Simulation summary

the aqueous oxidation of the Ge-Ge bond of GeH(GeH3)(OH)-GeH3 (a cluster model of germanium) by HO2⁻ (3 further explicit waters, etchant at 1 mol/L, one-step oxidation) was studied in ωB97M-V/SMD//B3LYP-D4 (remark: this method missed its lab check; ωB97M-V's barriers for Ge and SiGe are far above those from measured etch rates), where its overall free-energy barrier ΔG‡ (25 °C, largest climb from the reactants or any earlier minimum) equals 82.4 kJ mol⁻¹, its log10 k (Eyring, per bond, k in s⁻¹, 25 °C, 1 M etchant) equals -1.6 and its Eyring log(k_2/M⁻¹ s⁻¹) per bond at 25 °C and infinite dilution equals -1.6. Within r²SCAN-D4//ωB97X-D3(BJ), the gas-phase dissociative electron attachment e⁻ + SiH2(nPr) → SiH2 + nPr⁻ (remark: not checked against measurements) is found to have a thermochemical threshold E_th(0 K) of 2.95 eV. an N vacancy near the interface of SiO2 on Si3N4 (6.2 Å into the amorphous Si3N4 from interface 2, at a site bonded to 3 Si) was studied in TASK (remark: one site in one model; shallow levels aren't counted; a nearby site is lower; a lower state of another sort isn't counted; includes a wider rearrangement of the stack), where its most stable defect charge state with the Fermi energy at the amorphous Si3N4 valence-band edge equals 3 e and its stable charge state at the CBM of amorphous Si3N4 equals -4 e. Within ωB97M-V//r²SCAN+rVV10, the reaction Zn* + 2 F* + N2H4(g) → Zn vacancy + ZnF2(N2H4)(g) at a top Zn atom (originally bonded to 4 F and 1 O) on fluorinated wurtzite ZnO(10-10), with 11.9 F per nm² (1.34 nm² cell) (remark: not checked against measurements; the surface is metastable, as it has a lower form) is found to have a ΔE_rxn per atom removed (overall reaction) of 1.64 eV. Within r²SCAN+rVV10, In-doped polar orthorhombic ZrO2 (Pca2₁) with In on 12.5% of cation sites and charge-compensating vacancies on 3.12% of O sites (fully relaxed (zero stress), one Zr28In4O62 SQS realization, single ferroelectric domain, Voigt axes 1 ∥ long lattice vector and 3 ∥ P counted from fluorite) (remark: not checked against measurements) is found to have a C44 of 74 GPa, a C55 of 62 GPa and a C66 of 99 GPa. Within transition-state theory on rev-vdW-DF2//r²SCAN+rVV10, AlCl3 adsorbed on a full inhibitor layer of butanethiol (bound by BuSH → C4H9* + S* + ½ H2; 2.7 per nm²), less one molecule per cell, on clean tungsten (110) surface (1.48 nm² surface unit cell, gas-phase pressure of 10 Pa) (remark: not checked against measurements; with estimated vibrations) is found to have a log₁₀ of the equilibrium fractional surface coverage of the undissociated molecule at 250 °C, reactions excluded of 0.0. Off-center F on Si's site in tantalum disilicide (space group P6_222) was studied in PBEsol + defect scattering theory (remark: not checked against measurements), where its isotropic average of the dilute-limit defect resistivity per at.% equals 51.4 μΩ cm per at.%. Within r2SCAN, near-interfacial V_O defect containing 2 added F atoms, a-HfO2 on a-InGaZn4O7 (d_int = 0.9 Å (in a-InGaZn4O7, from interface #2)) (remark: one site in one model; a nearby site is lower; a lower state of another sort isn't counted; a lower structure may be missing; not checked against measurements) is found to have a binding energy, positive = bound, referenced to 2 separate F interstitial atoms 6.1 Å into the amorphous InGaZn4O7, at E_F = E_V(a-InGaZn4O7) of 3.99 eV. Within B3LYP-D4/C-PCM with no outer waters, [Ru(C2H4NO2)(H2O)4]²⁺ dissolved in water (octahedral, doublet, ligand bound by 1 O on N and 1 carbonyl O, protonated at amide N; ligand, in any protonation state: acetohydroxamate) is found to have a bond length from Ru to the ligand's O on N of 1.930 Å, a bond length from Ru to the ligand's carbonyl O of 2.041 Å, a d_min(Ru–OH2) of 2.058 angstrom and a largest Ru–O_w bond distance of 2.122 angstrom. Within DD-PBE0 on HSE06 geometries, a substitutional vanadium dopant in silicon (charge -1, spin 1, about Td symmetry, nucleus: Si with 4 Si at 2.35 to 2.36 Å, 5.95 Å from the atom with the most spin, mean of 12 alike) is found to have a spin density integrated over the atom's Voronoi cell of -0.002 electrons. gaseous CI4 (name: tetraiodomethane) was studied in ωB97X-D3(BJ), where its distance from central C to ligand I equals 2.118 angstrom, its smallest ∠(I–C–I) equals 109 degrees and its maximum I–C–I valence angle equals 110 degrees. the vapor-phase conversion of Ru(CO)4 into RuHI(CO)4 via HI oxidative addition was studied in r²SCAN-D4//ωB97X-D3(BJ) (remark: the same calculation in ωB97M-V missed its lab check on transition metals' reaction enthalpies), where its molar reaction enthalpy Δ_rH at T = 298 K equals -168.6 kJ mol⁻¹. polar orthorhombic (Pca21) Hf0.5Zr0.5O2 with Gd on 6.25% of the cation sites and compensating vacancies on 1.56% of the O sites ((111) film at 0% biaxial strain, one quasi-random Hf15Zr15Gd2O63 cell, uniform polarization reversal through the tetragonal structure) was studied in r2SCAN (remark: not checked against measurements), where its activation barrier for ferroelectric switching equals 51.6 meV per formula unit, its relative energy of the reversed state (initial state = 0, dopants not redistributed) equals 21.6 meV per formula unit and its spontaneous polarization P_s (half the switched charge along c) equals 47.0 μC cm⁻². Within DD-RSH-CAM, the Ru interstitial in gallium(III) nitride is found to have a shortest Ru–N separation, defect charge +3 of 2.08 angstrom, a shortest Ru–N separation, defect charge +2 of 2.17 angstrom, a shortest Ru–N separation, defect charge +1 of 2.18 angstrom, a shortest Ru–N separation, defect charge 0 of 1.80 angstrom and a shortest Ru–N separation, defect charge -1 of 1.95 angstrom. gaseous Ta(tBu)Cl4 (name: (tert-butyl)tetrachlorotantalum) was studied in binary-encounter-Bethe (BEB) theory on Hartree-Fock orbitals with an ωB97M-V threshold (remark: not checked against measurements; Hartree-Fock's electronic state may differ from DFT's), where its total electron ionization cross section at 100 eV equals 25.0 Å², its total electron ionization cross section at 200 eV equals 19.7 Å², its total electron ionization cross section at 500 eV equals 11.5 Å² and its total electron ionization cross section at 1000 eV equals 6.94 Å². CCO(ads) → C2(ads) + O(ads) on the Ru(0001) surface was studied in r²SCAN+rVV10//rev-vdW-DF2 (remark: not checked against measurements), where its ΔE_rxn (species adsorbed separately) equals -0.38 eV. a substitutional chlorine impurity (Cl_O) in amorphous In-Ga-Zn-O of composition In:Ga:Zn = 1:1:4 was studied in r2SCAN (remark: a learned potential made the glass; not checked against measurements; some of its traps are shallow in r2SCAN, and may ionise in a larger cell), where its standard deviation of the (+1/-1) charge transition level over sites equals 0.29 eV. Within DD-PBE0 on HSE06 geometries, Mn on the Si site in β-silicon nitride (space group P6_3/m) (charge -2, spin 5/2, about Cs symmetry, nucleus: Si with 4 N at 1.64 to 1.75 Å, 2.94 Å from the atom with the most spin, mean of 3 alike) (remark: the isotropic part lacks core polarization) is found to have a Si-29 contact hyperfine constant of -3.48 MHz and a ²⁹Si anisotropic hyperfine parameter b (with A∥ = a + 2b) of -0.52 MHz. the gas-phase reaction TaCl4(NHEt) → TaCl4 + NHEt was studied in r²SCAN-D4//PBE0-D3(BJ) (remark: not checked against measurements), where its bond dissociation enthalpy at 298 K equals 321.0 kJ mol⁻¹. Cleavage through a sheet of In on Co sites in the (0001) plane of cobalt (space group P6_3/mmc) (1 In per 4 primitive in-plane unit cells (planar density 4.78 × 10¹⁴ cm⁻²), electrically neutral cell, fracture plane between layers initially 1.98 Å apart) was studied in r²SCAN+rVV10 on rescaled PBEsol geometries (remark: not checked against measurements), where its Griffith work of fracture after relaxation (both fracture surfaces together) equals 3.27 J/m². Within r²SCAN+rVV10, wurtzite AlN with 16.7% Mg and 8.33% Ta on the cation sublattice ((0001) thin film under -3% biaxial strain, one quasirandom Al36Mg8Ta4N48 supercell, monodomain state) (remark: not checked against measurements) is found to have a C11 of 385 GPa, a C12 of 171 GPa, a C13 of 118 GPa, a C33 of 369 GPa and a C44 of 88 GPa. Li2RhGa (space group F-43m) (r2SCAN structure) was studied in LAK, where its resistivity–mean free path product, constant-λ approximation equals 9.44 ×10⁻¹⁶ Ω m². Within ωB97M-V//ωB97X-D3(BJ), the gas-phase dissociation SbMe2(SMe) → SbMe(SMe) + CH3 (remark: not checked against measurements) is found to have a BDE(0 K) of 2.41 eV. Within DD-r²SCAN + one-dimensional multiphonon theory with HSE06 coupling, a substitutional Rh dopant in germanium (μ_tot(q = +1) = 0 μB, μ_tot(q = 0) = 1 μB) (remark: the carrier changes its orbital on the way; from an extrapolated curve; other routes probably dominate; such values missed their lab check badly, and real capture can be far faster) is found to have a direct non-radiative multiphonon capture cross-section for electrons at room temperature, defect initially in charge state +1 of 5.6e-19 cm². anatase-phase TiO2 with 1 Ti replaced by Ta and 1 O replaced by N in a cell of 16 formula units (zero-stress geometry in Pm, lowest-energy atomic arrangement found, directions of the perfect anatase cell, taking a ≤ b) was studied in PBEsol (remark: not checked against measurements; includes local shifts around the defects), where its polar displacement parallel to a averaged over titanium sites equals 0.000 angstrom, its mean polar off-centring of titanium along the b axis equals 0.001 angstrom, its mean Ti polar displacement along the c axis equals 0.013 angstrom and its ionic dipole moment per unit volume from formal charges equals 2.1 μC cm⁻². Within PBEsol, perovskite SrTiO3 with 1 substitutional Mg_Ti and 1 V_O in 4 formula units (stress-free Pm cell, most stable ordering found, pseudocubic frame with a ≤ b ≤ c, single-domain state at 0 K, strain held fixed) (remark: the same calculation in r2SCAN+rVV10 missed its lab check; a very soft mode makes the permittivity uncertain along one axis; the cell is polar, so this may be a frozen ferroelectric's response; omits the quantum motion that keeps real SrTiO3 non-polar) is found to have a mean zero-frequency dielectric permittivity ε(0) of 141, a static dielectric constant ε_0 in the a direction of 78.6, a static dielectric tensor component ε_bb of 122 and a c-axis static κ of 224. Within r²SCAN with HSE06 band edges, Ag on the In site in cubic indium(III) oxide (Wyckoff position 24d, coordinated by 6 O at an average distance of 2.19 Å) is found to have a 0–0 transition energy for electron capture starting from charge state +1 of 1.43 eV, a relaxation energy for electron capture in charge state +1 of 0.73 eV, an average phonon energy for electron capture in charge state +1 of 51 meV, a HR factor S, lower limit (e⁻ capture, charge state +1) of 14.3, a classical electron capture barrier ΔE_b (initial charge +1) of 0.17 eV and a luminescence band width at room temperature for capture of an electron by the defect with charge +1 of 0.52 eV. The reaction Ru(dmpd)2 → C14H21Ru* + H* (by C-H scission; Ru(dmpd)2 = bis(2,4-dimethylpentadienyl)ruthenium) on Cu2O(100) slab with 5.6 bridge-bonded OH per nm² (native Cu oxide model) (cell footprint 1.43 nm²) was studied in rev-vdW-DF2//r²SCAN+rVV10 (remark: not checked against measurements), where its adsorbed-product state energy with respect to the isolated reactants equals 0.50 eV. Within r²SCAN+rVV10, cluster of 6 W atoms on Mo(110) (energetically best mounded or standing shape) is found to have a shortest W-W distance in the cluster of 2.42 angstrom, a shortest bond length to surface Mo of 2.41 angstrom, a Bader net charge on the supported cluster (positive = electron-deficient) of -0.37 e, a sum of the Hirshfeld spin moments of the cluster atoms of 0.0 μ_B and an energy to detach the cluster from the support with its shape held frozen (positive if bound) of 20.91 eV. Al3V (space group I4/mmm) (D022 structure) was studied in r²SCAN + defect scattering theory (remark: not checked against measurements; only the initial slope, as a whole at.% may add far less), where its vacancy resistivity per at.% of Al in excess of stoichiometry, dilute limit, for vacant V sites equals 175 μΩ·cm. The reaction GeH4 → GeH3* + H* on clean p(2×2)-reconstructed Si0.5Ge0.5(100) surface with asymmetric dimers (1.22 nm² surface unit cell, gas-phase pressure of 10 Pa) was studied in transition-state theory on rev-vdW-DF2//r²SCAN+rVV10 (remark: this method missed its lab check on sticking probabilities; a by-product's leaving isn't counted; a lower path may exist; one random arrangement of the alloy; the product can fall back, so it assumes a further step that takes 1 s), where its log₁₀ of the net reaction rate per surface site (s⁻¹) at 150 °C, side reactions ignored equals 1.3, its log₁₀ of the net reaction rate per surface site (s⁻¹) at 250 °C, side reactions ignored equals 1.3, its log₁₀ of the net reaction rate per surface site (s⁻¹) at 350 °C, side reactions ignored equals 0.8 and its log₁₀ of the net reaction rate per surface site (s⁻¹) at 450 °C, side reactions ignored equals -0.7. Within HSE06 ΔSCF on r²SCAN+rVV10 geometries, an F atom (bonded to Si, and to Al of the surface; F-Si 1.73 Å, F-surface Al 1.98 Å) of intact adsorbed SiF4 on amorphous Al2O3 with a surface fluorine density of 7.2 nm⁻² (0.90 nm⁻² coverage) (remark: not checked against measurements; one small patch, and a learned potential made the glass; the surface is metastable, as it has a lower form; at best metastable, as a reacted form is lower; a bond of the surface opens) is found to have a F 1s core-electron binding energy shift (ΔCEBE) relative to F bound to Si in an isolated SiF4 molecule of -1.20 eV.